* amorphous Se0.45Si0.29Ge0.26: r2SCAN with HSE06's shift (remark: a learned potential made the glass) refractive index at 1550 nm 3.007
* amorphous Te0.31Sb0.3S0.24As0.15: DFT-r2SCAN (remark: a learned potential made the glass) static dielectric constant 32.2
* amorphous hafnium lutetium oxynitride (Lu/(Hf+Lu) = 0.3, N/(N+O) = 0.5): DFT-r2SCAN (remark: a learned potential made the glass) static dielectric constant 23.9
* amorphous As43Sb20Te30Se7: r2SCAN with HSE06's shift (remark: a learned potential made the glass) refractive index at 1550 nm 4.703
* amorphous silicon boron calcium oxynitride (B/(Si+B+Ca) = 0.22, Ca/(Si+B+Ca) = 0.06, N/(N+O) = 0.67): DFT-r2SCAN (remark: a learned potential made the glass) static dielectric constant 6.68
* amorphous Ti87Te13 oxide: r2SCAN with HSE06's shift (remark: a learned potential made the glass) calculated Tauc gap 3.77 eV, refractive index at 633 nm 2.418
* amorphous Hf0.65Al0.35O1.82: DFT-r2SCAN (remark: a learned potential made the glass) static dielectric constant 15.3
* amorphous hafnium lutetium oxynitride (Lu/(Hf+Lu) = 0.16, N/(N+O) = 0.5): r2SCAN with HSE06's shift (remark: a learned potential made the glass) calculated Tauc gap 3.06 eV, refractive index at 633 nm 2.489
* amorphous Se0.77Ge0.23: r2SCAN+rVV10 (remark: a learned potential made the glass) density 4.179 g/cm³, Young's modulus 13.8 GPa, mean coordination 2.46, mean bond length 2.375 Å, formation energy -0.125 eV/atom
* amorphous Si69B31 oxynitride with 45% N: DFT-r2SCAN (remark: a learned potential made the glass) static dielectric constant 5.32
* amorphous S0.45Ge0.25Te0.25As0.05: r2SCAN with HSE06's shift (remark: a learned potential made the glass) refractive index at 1550 nm 2.643
* amorphous Ti0.91Bi0.09O1.96: r2SCAN+rVV10 (remark: a learned potential made the glass) density 4.477 g/cm³, Young's modulus 116 GPa, mean coordination of the cations 5.72, mean bond length 1.984 Å, formation energy -3.15 eV/atom
* amorphous ZnGaInOx (Zn:Ga:In = 68:24:8): r2SCAN with HSE06's shift (remark: a learned potential made the glass) refractive index at 633 nm 2.022
* amorphous silicon aluminum calcium oxynitride (Al/(Si+Al+Ca) = 0.34, Ca/(Si+Al+Ca) = 0.13, N/(N+O) = 0.2): r2SCAN with HSE06's shift (remark: a learned potential made the glass) calculated Tauc gap 5.58 eV, refractive index at 633 nm 1.668
* amorphous Si0.41B0.34Li0.25O1.46: DFT-r2SCAN (remark: a learned potential made the glass) static dielectric constant 4.79
* amorphous silicon aluminum oxynitride (Al/(Si+Al) = 0.46, N/(N+O) = 0.17): r2SCAN with HSE06's shift (remark: a learned potential made the glass) calculated Tauc gap 5.70 eV, refractive index at 633 nm 1.675
* amorphous S0.545Sb0.24Ge0.115Ga0.1: r2SCAN+D3 (remark: a learned potential made the glass) formation energy -0.317 eV/atom
* amorphous As40Se50Te10: r2SCAN+rVV10 (remark: a learned potential made the glass) density 4.614 g/cm³, Young's modulus 16.5 GPa, mean coordination 2.41, mean bond length 2.466 Å, formation energy -0.00870 eV/atom
* amorphous silicon-carbon-nitrogen-hydrogen (25 at.% Si, 8 at.% C, 27 at.% N and 40 at.% H, 2.285 g/cm3): r2SCAN+rVV10 (remark: a learned potential made the glass) Young's modulus 127 GPa, mean bond length 1.770 Å, formation energy -0.546 eV/atom, pressure 2.6 GPa
* amorphous Si52La35Zr13 oxide: r2SCAN+rVV10 (remark: a learned potential made the glass) density 4.461 g/cm³, Young's modulus 87.1 GPa, mean coordination of the cations 5.53, mean bond length 2.135 Å, formation energy -3.38 eV/atom
* amorphous Si0.62Al0.3Zn0.08O1.77: r2SCAN with HSE06's shift (remark: a learned potential made the glass) calculated Tauc gap 5.84 eV, refractive index at 633 nm 1.539
* amorphous Sb0.37Te0.3Si0.2Ge0.13: r2SCAN with HSE06's shift (remark: a learned potential made the glass) refractive index at 1550 nm 4.677
* amorphous Te0.38Ge0.3In0.2Sb0.12: r2SCAN with HSE06's shift (remark: a learned potential made the glass) refractive index at 1550 nm 4.971
* amorphous S0.8Ge0.13Si0.07: a learned potential density 2.077 g/cm³, number density 33.75 atoms/nm³, mean coordination 2.406
* amorphous B0.38Si0.32Al0.3O1.66: r2SCAN+rVV10 (remark: a learned potential made the glass) density 2.232 g/cm³, Young's modulus 60.1 GPa, mean coordination of the cations 3.69, mean bond length 1.592 Å, formation energy -2.84 eV/atom
* amorphous silicon boron aluminum oxynitride (B/(Si+B+Al) = 0.34, Al/(Si+B+Al) = 0.31, N/(N+O) = 0.2): r2SCAN+rVV10 (remark: a learned potential made the glass) density 2.487 g/cm³, Young's modulus 99.5 GPa, mean coordination of the cations 3.70, mean bond length 1.636 Å, formation energy -2.47 eV/atom
* amorphous S0.55Ge0.25Ga0.15Si0.05: a learned potential density 3.248 g/cm³, number density 41.05 atoms/nm³, mean coordination 2.983
* amorphous Te0.72Si0.28: DFT-r2SCAN (remark: a learned potential made the glass) static dielectric constant 10.6
* amorphous boron silicon aluminum oxynitride (Si/(B+Si+Al) = 0.32, Al/(B+Si+Al) = 0.3, N/(N+O) = 0.5): r2SCAN with HSE06's shift (remark: a learned potential made the glass) calculated Tauc gap 5.17 eV, refractive index at 633 nm 1.793
* amorphous Co0.72B0.28: DFT-r2SCAN (remark: a learned potential made the glass) density 8.157 g/cm³, mean coordination 12.1, mean bond length 2.365 Å, formation energy -0.00339 eV/atom
* amorphous La0.39Ta0.32Ti0.18Hf0.11O1.96: r2SCAN+rVV10 (remark: a learned potential made the glass) density 6.865 g/cm³, Young's modulus 92.5 GPa, mean coordination of the cations 6.43, mean bond length 2.234 Å, formation energy -3.49 eV/atom
* amorphous Al50Si50 oxynitride with 38% N: DFT-r2SCAN (remark: a learned potential made the glass) static dielectric constant 7.49